Calculated properties

Within GGA-PBEsol, CdInPSe (R3m) is found to have an electron effective mass of 0.04 m0.
Within r²SCAN, Ta3In (Pm-3n) is found to have a lattice parameter along the a axis of 5.304 angstrom, a mass density of 14.64 g/cm³ and an average nearest-neighbor distance of 2.730 angstrom.
Co2AlGe2 (P-3m1) (+2% biaxial strain in the (0001) plane) was studied in PET-OMat-S (machine-learned potential), where its atomic volume equals 14.1 Å^3/atom.
Within SCAN, W3RhAl4 (Cmmm) is found to have a density of states within about 0.2 eV of the Fermi energy of 0.455 states/eV per atom.
Pb4CGe3 (P-4m2) (+3% biaxial strain in the (001) plane) was studied in MACE-MPA-0 (machine-learned potential), where its atomic volume equals 28.7 Å^3/atom.
Within GGA-PBEsol, HfNbTi2N4 (Cmmm) is found to have a θD^el of 702.5 K.
Hg3Se2Te (Pmm2) was studied in r²SCAN, where its lowest ω_opt(Γ) (< 0 if imaginary) equals 12.28 1/cm.
Within GGA-PBEsol, Ti3C2N (P-3m1) is found to have a formation energy per atom of -1.29 eV/atom.
ScPo (P63/mmc) was studied in HSE06 (remark: without LO-TO splitting), where its highest Γ-point phonon frequency equals 190 1/cm.
Within GGA-PBEsol, GaAlAsSb (R3m) is found to have an atomic volume of 25.8 Å^3/atom.
Within HSE06, AlSn3Cu2 (Fmm2) (-3.6% uniaxial strain along [010]) (remark: doubtful: this method may have relaxed the cell to another structure than the given one; without LO-TO splitting) is found to have a highest Γ-point phonon frequency of 192 1/cm.
Within r²SCAN, InCuHfSe3 (Cmcm) (remark: without LO-TO splitting) is found to have a highest Γ-point phonon frequency of 213 1/cm.
Ti4As5 (I4/m) was studied in PBEsol+DMFT, where its long-time d-shell moment in the paramagnet (maximum over sites) equals 0.099 μ_B, its maximum equal-time d-shell moment equals 1.576 μ_B and its mass enhancement m*/m equals 1.138.
AlNbO4 (F-43m) (on the lattice of GaNbO4) was studied in DSH, where its computed min. direct gap equals 9.345 eV.
Within GGA-PBEsol, ZnMoF6 (R-3) is found to have a largest local magnetic moment (spin contribution) of 1.240 μ_B.
Within r²SCAN, Pb2SnGeP4 (I-4) is found to have an atomic volume of 25.8 Å^3/atom.
Al4CO4 (Cmc21) (+0.5% biaxial strain in the (001) plane) was studied in MS-PBEl, where its elastic strain energy equals 0.420 meV atom⁻¹ and its mean biaxial stress (tension positive) equals 1.236 GPa.
Within GGA-PBEsol, K2PtSb2 (Cmcm) is found to have an atomic volume of 31.3 Å^3/atom.
In2Ga5Sb7 (R3m) was studied in MGGAC, where its computed min. direct gap equals 0.725 eV.
In3GaN3Sb (Pm) was studied in PET-MAD-S 1.6 (machine-learned potential), where its formation energy per atom equals 0.09 eV/atom.
Within PET-OMat-S (machine-learned potential), Cd5Se4Te (R3m) is found to have a formation energy per atom of -0.58 eV/atom.
wurtzite GaN (P63mc) (-2% biaxial strain in the (10-10) plane) was studied in PET-OMat-S (machine-learned potential), where its elastic strain energy equals 11.25 meV atom⁻¹ and its mean biaxial stress (tension positive) equals -7.734 GPa.
MgCd3Te3Se (R3m) was studied in GGA-PBEsol, where its hole effective mass (harmonic mean over directions) equals 0.219 m0, its isotropic shear modulus μ (Hill approximation) equals 13.72 GPa, its E_VRH equals 37.11 GPa, its c11 equals 62.97 GPa and its c12 equals 31.76 GPa.
CuZnGaSe3 (Cm) was studied in GGA-PBEsol, where its atomic volume equals 21.8 Å^3/atom.